Calculated properties

BaZn3In (I4mm) by r²SCAN → lowest optical phonon frequency at Γ (imaginary shown as negative) 39.33 cm-1